{"compound": "Sc2TlP", "space_group": "P63/mmc, #194", "method": "r2SCAN+rVV10", "formation energy per atom [eV atom⁻¹]": -1.04}
{"compound": "Mn4Ni15Ga", "space_group": "P4/mmm, #123", "method": "r²SCAN", "formation energy per atom [eV atom⁻¹]": -0.22}
{"compound": "Lu2ZrO5", "space_group": "P-1, #2", "method": "r²SCAN", "formation energy per atom [eV atom⁻¹]": -3.82}
{"compound": "Pr2PbO", "space_group": "P4/nmm, #129", "method": "vdW-DF-cx", "formation energy per atom [eV atom⁻¹]": -1.81}
{"compound": "chalcopyrite copper gallium sulfide", "method": "r2SCAN+rVV10", "formation energy per atom [eV atom⁻¹]": -0.71}
{"compound": "CaCoO3", "space_group": "Cmcm", "method": "r²SCAN", "formation energy per atom [eV atom⁻¹]": -1.98}
{"compound": "distrontium cerate", "space_group": "Pbam, #55", "method": "HSE06", "formation energy per atom [eV atom⁻¹]": -3.11}
{"compound": "Hf2Mn3Ni", "space_group": "R-3m, #166", "method": "r²SCAN", "formation energy per atom [eV atom⁻¹]": -0.26}
{"compound": "Ho8PdCu8Pb7", "space_group": "Fmm2, #42", "method": "r²SCAN", "formation energy per atom [eV atom⁻¹]": -0.45}
{"compound": "scandium disilicide", "space_group": "I41/amd, #141", "method": "r²SCAN", "formation energy per atom [eV atom⁻¹]": -0.39}
{"compound": "PmMg2Ir", "space_group": "Cmcm", "method": "r²SCAN", "formation energy per atom [eV atom⁻¹]": -0.49}
{"compound": "strontium thiogallate", "space_group": "Cccm, #66", "method": "r²SCAN", "formation energy per atom [eV atom⁻¹]": -1.36}